Task: estimate the HSE06+D3(BJ) result for Zr2SSeTe2 (space group P3m1, trigonal).
Answer: volume 25.3 Å³/atom